GGA-PBEsol run on Ba2SrTi3O9 (Pm) finished: lattice parameter a = 3.968 Å, b-axis length = 3.936 Å, lattice parameter c = 11.90 Å, theoretical density = 5.807 g/cm^3, mean nearest-neighbour distance = 2.068 Å, interaxial angle β in the conventional cell = 90.14 °
r²SCAN run on ditantalum silicide (No. 140) finished: lattice parameter a = 6.172 Å, lattice parameter c = 5.044 Å, theoretical density = 13.48 g/cm^3, mean nearest-neighbour distance = 2.595 Å, minimum first-shell distance around Ta = 2.631 Å, d_max from Ta to its first coordination shell = 3.265 Å; vs lab value: a = 6.157, c = 5.039 Å (Al2Cu type, tetragonal), density = 13.54 g/cm³ (tetragonal, theoretical density)
r²SCAN run on Cu7Cd (Fm-3m), at 5 GPa finished: lattice parameter a = 7.305 Å, theoretical density = 9.496 g/cm^3, mean nearest-neighbour distance = 2.583 Å, minimum first-shell distance around Cu = 2.583 Å, d_max from Cu to its first coordination shell = 2.583 Å, ΔV/V_0 = -3.171 %
HSE run on InCs2Sb (No. 11), -0.5% uniaxial strain along [010] finished: lattice parameter a = 7.905 Å, b-axis length = 4.642 Å, lattice parameter c = 11.41 Å, theoretical density = 4.183 g/cm^3, mean nearest-neighbour distance = 3.421 Å, minimum first-shell distance around In = 2.923 Å
r²SCAN run on B10N8AsP (No. 21) finished: lattice parameter a = 3.829 Å, b-axis length = 19.26 Å, lattice parameter c = 3.829 Å, theoretical density = 3.836 g/cm^3, mean nearest-neighbour distance = 1.637 Å
r²SCAN run on ZrGeO4 (I41/a) finished: lattice parameter a = 4.879 Å, lattice parameter c = 10.59 Å, theoretical density = 6.004 g/cm^3, mean nearest-neighbour distance = 1.837 Å, minimum first-shell distance around Zr = 2.145 Å, d_max from Zr to its first coordination shell = 2.275 Å; vs lab value: a = 4.87, c = 10.57 Å (scheelite type)
GGA-PBEsol run on Ru2CoSb (No. 225), +1% biaxial strain in the (111) plane finished: lattice parameter a = 6.125 Å, theoretical density = 11.07 g/cm^3, mean nearest-neighbour distance = 2.617 Å, minimum first-shell distance around Ru = 2.613 Å, d_max from Ru to its first coordination shell = 2.665 Å, ε_⊥ (normal to the (111) plane) = -0.812 %
GGA-PBEsol run on Pd5Co3 (No. 123) finished: lattice parameter a = 2.666 Å, lattice parameter c = 14.81 Å, theoretical density = 11.19 g/cm^3, mean nearest-neighbour distance = 2.582 Å, minimum first-shell distance around Pd = 2.572 Å, d_max from Pd to its first coordination shell = 2.799 Å
r²SCAN run on Ni3IrTi4 (No. 166) finished: lattice parameter a = 4.261 Å, lattice parameter c = 20.97 Å, theoretical density = 8.456 g/cm^3, mean nearest-neighbour distance = 2.558 Å, minimum first-shell distance around Ir = 2.645 Å, d_max from Ir to its first coordination shell = 2.933 Å
r²SCAN run on NiCuRb2Cl6 (No. 164) finished: lattice parameter a = 6.961 Å, lattice parameter c = 5.903 Å, theoretical density = 3.391 g/cm^3, mean nearest-neighbour distance = 2.622 Å
HSE06+D3 run on AlIn3Br12 (C2), +1.6% biaxial strain in the (100) plane finished: lattice parameter a = 13.18 Å, b-axis length = 11.78 Å, lattice parameter c = 6.792 Å, theoretical density = 4.259 g/cm^3, mean nearest-neighbour distance = 2.615 Å, minimum first-shell distance around In = 2.684 Å
GGA-PBEsol run on Nb2CrHfC4 (No. 12), spins ferromagnetic finished: lattice parameter a = 10.27 Å, b-axis length = 3.144 Å, lattice parameter c = 5.398 Å, theoretical density = 8.973 g/cm^3, mean nearest-neighbour distance = 2.167 Å, interaxial angle β in the conventional cell = 99.66 °
r²SCAN run on Ga2Cu4AgLiS8 (No. 38) finished: lattice parameter a = 7.634 Å, b-axis length = 7.656 Å, lattice parameter c = 10.34 Å, theoretical density = 4.205 g/cm^3, mean nearest-neighbour distance = 2.282 Å, minimum first-shell distance around Cu = 2.260 Å
GGA-PBEsol run on ZrNbGe2 (P-6m2), at 5 GPa finished: lattice parameter a = 3.895 Å, lattice parameter c = 5.505 Å, theoretical density = 7.564 g/cm^3, mean nearest-neighbour distance = 2.620 Å
r²SCAN run on HfPdSb (P-62m), +1% biaxial strain in the (0001) plane finished: lattice parameter a = 7.050 Å, lattice parameter c = 4.095 Å, theoretical density = 11.50 g/cm^3, mean nearest-neighbour distance = 2.735 Å, minimum first-shell distance around Sb = 2.638 Å, d_max from Sb to its first coordination shell = 2.956 Å
GGA-PBEsol run on Ga2CuIr2FeTi2 (No. 115), -0.5% biaxial strain in the (001) plane finished: lattice parameter a = 4.279 Å, lattice parameter c = 5.901 Å, theoretical density = 11.36 g/cm^3, mean nearest-neighbour distance = 2.588 Å, minimum first-shell distance around Ti = 2.577 Å, d_max from Ti to its first coordination shell = 3.026 Å
r²SCAN run on 15R-zinc sulfide finished: lattice parameter a = 3.808 Å, lattice parameter c = 46.72 Å, theoretical density = 4.138 g/cm^3, mean nearest-neighbour distance = 2.332 Å, minimum first-shell distance around S = 2.332 Å, d_max from S to its first coordination shell = 2.338 Å; vs lab value: a = 3.82, c = 46.8 Å (15R, hexagonal axes); ZnS (phase not stated): density = 4.08 g/cm³ (CVD material)
r2SCAN+rVV10 run on HNiS2 (Pmn21) finished: lattice parameter a = 3.289 Å, b-axis length = 7.207 Å, lattice parameter c = 4.841 Å, theoretical density = 3.584 g/cm^3, mean nearest-neighbour distance = 1.789 Å
HSE run on HfBa2OS3 (No. 71), -0.5% biaxial strain in the (001) plane finished: lattice parameter a = 4.094 Å, b-axis length = 5.000 Å, lattice parameter c = 16.27 Å, theoretical density = 5.638 g/cm^3, mean nearest-neighbour distance = 2.581 Å, minimum first-shell distance around O = 2.047 Å
r²SCAN run on ReMnSr2O6 (No. 225), at 4 GPa (remark: doubtful) finished: lattice parameter a = 7.813 Å, theoretical density = 7.135 g/cm^3, mean nearest-neighbour distance = 2.113 Å, minimum first-shell distance around Sr = 2.762 Å, d_max from Sr to its first coordination shell = 2.762 Å, ΔV/V_0 = -3.981 %
GGA-PBEsol run on zinc metasilicate (No. 161) finished: lattice parameter a = 4.858 Å, lattice parameter c = 12.38 Å, theoretical density = 5.569 g/cm^3, mean nearest-neighbour distance = 1.823 Å; vs lab value: ZnSiO3 (amorphous): density = 3.86 g/cm³ (glass)
r²SCAN run on ZnCu2La2 (No. 71) finished: lattice parameter a = 4.386 Å, b-axis length = 5.328 Å, lattice parameter c = 9.339 Å, theoretical density = 7.156 g/cm^3, mean nearest-neighbour distance = 2.792 Å
r²SCAN run on Au2PtLa (No. 15), +2.4% uniaxial strain along [100] finished: lattice parameter a = 5.472 Å, b-axis length = 13.69 Å, lattice parameter c = 5.313 Å, theoretical density = 13.87 g/cm^3, mean nearest-neighbour distance = 2.810 Å, minimum first-shell distance around Pt = 2.746 Å
GGA-PBEsol run on CoRh6Pt (P4/mmm) finished: lattice parameter a = 5.334 Å, lattice parameter c = 3.761 Å, theoretical density = 13.52 g/cm^3, mean nearest-neighbour distance = 2.635 Å